{"compound": "α-cristobalite SiO2(101) with 4.9 single silanols per nm²", "system": "etch step (*O)3SiCl + Cl2(g) → (*O)2SiCl2 + *OCl (Cl2 breaking the Si-O back bond), 1.63 nm² cell", "method": "HSE06-D3(BJ)//r2SCAN+rVV10", "calculated thin-slab energy gap before the reaction step, taking surface states into account [eV]": 7.70, "slab HOMO energy vs. vacuum before the reaction step [eV]": -9.13, "lowest unoccupied level of the slab relative to the vacuum level before reaction [eV]": -1.43, "calculated band gap of the thin slab at the transition state, including surface states [eV]": 5.09, "calculated E_gap (thin slab, incl. surface states, products adsorbed) [eV]": 5.42}
{"compound": "amorphous Si3N4 slab bearing 4.3 NH2 and 4.3 NH per square nanometer of surface", "system": "etch step (*N)2(*NH)Si(NH2) + HCl(g) → (*N)2(*NH)SiCl + NH3(g) (HCl replacing NH2), Si site with initial Si-N bond lengths of 1.71, 1.71, 1.81 and 1.85 Å, cleavage of the 1.71 Å bond, 1.16 nm² surface cell", "method": "HSE06-D3(BJ)//r2SCAN+rVV10", "remark": "one patch of a glass that a learned potential made; one site of one small amorphous model; the saddle covers only a later part of the step; the surface is metastable, as it has a lower form", "calculated band gap of the thin slab at the transition state, including surface states [eV]": 4.22}
{"compound": "a-Si2N2O slab carrying 1.7 NH2, 3.4 OH and 3.4 NH per nm² of surface", "system": "etch step (*NH)2(*O)Si(OH) + HF(g) → (*NH)2(*O)SiF + H2O(g) (HF replacing OH, with a neighbouring group of the surface as the proton's relay), 1.18 nm² slab cell, reaction at the Si with starting bonds of 1.62 and 1.66 Å to O and 1.70 and 1.73 Å to N, of which the 1.62 Å one is cleaved", "method": "r2SCAN+rVV10", "remark": "one patch of a glass that a learned potential made; one site of one small amorphous model; the surface is metastable, as it has a lower form", "calculated thin-slab energy gap before the reaction step, taking surface states into account [eV]": 4.44}
{"compound": "Si(100)-(2×1):Cl with one Cl per dimer atom", "system": "etch step (*Si)2(*SiCl)Si• + COF2(g) → (*Si)2(*SiCl)SiF + COF(g) (the dangling bond taking F from COF2), simulation box with 1.18 nm² in-plane area", "method": "HSE06-D3(BJ)//r2SCAN+rVV10", "remark": "its k-points omit Γ, so the gap may be too wide", "calculated thin-slab energy gap before the reaction step, taking surface states into account [eV]": 1.48, "slab HOMO energy vs. vacuum before the reaction step [eV]": -6.32, "lowest unoccupied level of the slab relative to the vacuum level before reaction [eV]": -4.84, "calculated band gap of the thin slab at the transition state, including surface states [eV]": 0.73}
{"compound": "clean GaP(001)-2×4 with mixed dimers", "system": "reaction InCl(g) → InCl* (adsorption of a growth species), simulation box cross-sectional area: 2.36 nm2", "method": "HSE06-D3(BJ)//r2SCAN+rVV10", "remark": "its k-points omit Γ, so the gap may be too wide", "calculated gap of the thin slab with its surface states (before adsorption) [eV]": 1.93, "highest occupied level of the slab (before adsorption, relative to vacuum) [eV]": -5.05, "lowest unoccupied level of the slab (before adsorption, relative to vacuum) [eV]": -3.12, "calculated gap of the thin slab with its surface states (with the molecule adsorbed) [eV]": 1.93, "highest occupied level of the slab (with the molecule adsorbed, relative to vacuum) [eV]": -5.13, "lowest unoccupied level of the slab (with the molecule adsorbed, relative to vacuum) [eV]": -3.20}
{"compound": "Si0.5Ge0.5(100)-(2×1), with one H on each dimer atom", "system": "etch step (*Ge)(*GeH)(*Si)SiF + HF(g) + H2O(g) → (*GeH)(*Si)SiF2 + *GeH + H2O(g) (HF breaking the Si-Ge back bond, with H2O as the proton's relay), at the Si that starts bonded to F at 1.61, Si at 2.36, Ge at 2.39 and Ge at 2.46 Å, whose 2.39 Å bond breaks, 1.22 nm² cell", "method": "r2SCAN+rVV10", "remark": "its k-points omit Γ, so the gap may be too wide; one random arrangement of the alloy", "calculated thin-slab energy gap before the reaction step, taking surface states into account [eV]": 1.62, "calculated gap between the highest occupied and lowest unoccupied levels of the thin slab, surface states included, after the step and loss of any gaseous product [eV]": 1.77}
{"compound": "Ge(111), with one H on each top Ge atom", "system": "etch step (*Ge)3Ge(OH) + HF(g) → (*Ge)2GeF(OH) + *GeH (HF breaking the Ge-Ge back bond), 1.25 nm² cell", "method": "r2SCAN+rVV10", "remark": "its k-points omit Γ, so the gap may be too wide", "calculated band gap of the thin slab at the transition state, including surface states [eV]": 1.36, "calculated E_gap (thin slab, incl. surface states, products adsorbed) [eV]": 1.55}
{"compound": "pristine GaN(10-10)", "system": "etch step Br2(g) → Br (on 1 Ga) + Br (on 1 N) (Br2 breaking its Br-Br bond), simulation box with 0.99 nm² in-plane area", "method": "HSE06-D3(BJ)//r2SCAN+rVV10", "calculated thin-slab energy gap before the reaction step, taking surface states into account [eV]": 2.82, "slab HOMO energy vs. vacuum before the reaction step [eV]": -6.32, "lowest unoccupied level of the slab relative to the vacuum level before reaction [eV]": -3.50, "calculated band gap of the thin slab at the transition state, including surface states [eV]": 2.73, "calculated E_gap (thin slab, incl. surface states, products adsorbed) [eV]": 2.31}
{"compound": "NH2/H-terminated AlN(10-10) (one NH2 per surface Al, one H per surface N)", "system": "reaction N-AlEt2* + H → N-AlEt(CH2CH2)* + H2 (hydrogen abstraction by a radical; following N-H* + AlEt3 → N-AlEt2* + C2H6; the grafted Al is bonded to one N and one NH2 of the surface), simulation box cross-sectional area: 0.93 nm2", "method": "HSE06-D3(BJ)//r2SCAN+rVV10", "calculated E_LUMO − E_HOMO of the thin slab before the step (surface states counted) [eV]": 4.92, "slab HOMO energy vs. vacuum before reaction [eV]": -6.21, "slab LUMO energy relative to vacuum before the reaction step [eV]": -1.29, "calculated thin-slab band gap including surface states at the transition state [eV]": 2.97, "calculated E_gap (thin slab, incl. surface states, after reaction, any gas product removed) [eV]": 3.06, "E_HOMO − E_vac of the slab after the reaction step with any gaseous product removed [eV]": -4.47}